Simulation summary

TaNbCN (R3m), +2% biaxial strain in the (10-10) plane / DFT-PBE / density of states within about 0.2 eV of the Fermi energy: 0.297 states/eV per atom / Fermi-surface average of v_F: 7.618 10⁵ m/s / total energy per atom referenced to zero strain: 15.18 meV per atom / avg. in-plane stress (+ = tension): 10.53 GPa
ordered W0.25Mo0.75N (P-3m1, #164), +4.5% biaxial strain in the (0001) plane, other dimensions held / DFT-PBE / density of states within about 0.2 eV of the Fermi energy: 0.454 states/eV per atom / total energy per atom referenced to zero strain: 90.18 meV per atom / avg. in-plane stress (+ = tension): 29.10 GPa
ordered Hf0.5Zr0.5N (P4/nmm, #129) / TPSS / density of states within about 0.2 eV of the Fermi energy: 0.310 states/eV per atom
ScIn2P2As (P-6m2, #187) / TPSS / density of states within about 0.2 eV of the Fermi energy: 0.096 states/eV per atom
TiVO4 (I-4m2, #119) / DFT (LDA) / density of states within about 0.2 eV of the Fermi energy: 0.532 states/eV per atom / spin polarisation near the Fermi level: 83.43 % / highest spin moment of any atom: 0.782 μB
Pb2ZrNbO6 (P4/mmm), +2.4% uniaxial strain along [100] / DFT-PBEsol / density of states within about 0.2 eV of the Fermi energy: 0.387 states/eV per atom / total energy per atom referenced to zero strain: 1.759 meV per atom / uniaxial stress (tension positive): 2.150 GPa
fluorite-type CoSi2 / LDA (VWN) / density of states within about 0.2 eV of the Fermi energy: 0.350 states/eV per atom / Fermi-surface average of v_F: 7.387 10⁵ m/s
Ta2PdS6, sheet / DFT (LDA) / density of states within about 0.2 eV of the Fermi energy: 0.151 states/eV per atom
Ti3V2C2N3 (R3m, #160), +5.4% shear strain between [0001] and [1-100] / DFT (r2SCAN) / density of states within about 0.2 eV of the Fermi energy: 0.433 states/eV per atom / total energy per atom referenced to zero strain: 18.69 meV per atom / shear stress component: 11.92 GPa
SrAl4 (I4/mmm), -0.8% biaxial strain in the (100) plane / DFT (r2SCAN) / density of states within about 0.2 eV of the Fermi energy: 0.229 states/eV per atom / total energy per atom referenced to zero strain: 0.942 meV per atom / avg. in-plane stress (+ = tension): -0.894 GPa
NiAl4 (R-3m, #166) / DFT-PBE / density of states within about 0.2 eV of the Fermi energy: 0.387 states/eV per atom / ħω_p (directional average): 7.750 eV / free-carrier plasma energy in the ab plane: 7.591 eV / intraband plasma frequency ω_p (E ∥ c): 8.060 eV / ρ_0λ averaged over transport directions: 8.166 10⁻¹⁶ Ω m² / basal-plane resistivity scaling figure of merit (ρ_0λ): 8.522 10⁻¹⁶ Ω m²
PbGe7 (P3m1, #156) / DFT (r2SCAN) / density of states within about 0.2 eV of the Fermi energy: 0.120 states/eV per atom